DFT results

contact between (111)-oriented fcc Ag and (0001)-oriented hcp Ru, stack given from the bottom upwards, 12:13 matched surface cells, coherency strain up to 1.6%, azimuthal misorientation 16° between successive crystals' close-packed rows by r²SCAN + Landauer transport (remark: this method missed its lab check; an idealized interface) => resistance-area product 1.92 fΩ m², mean electron reflectance for upward incidence from the lower Ag 58.5 %, 1 − T̄ for electrons incident from the upper Ru (T̄ = mean transmission probability) 78.5 %, conductance per area from the Landauer formula 0.3573 ×10¹⁵ S/m²
(10-12) symmetric tilt grain boundary about the [1-210] axis in hcp Ti by r²SCAN + Landauer transport (remark: this method missed its lab check) => resistance-area product 0.898 fΩ m², mean electron reflectivity 36.8 %, conductance per area from the Landauer formula 0.4102 ×10¹⁵ S/m²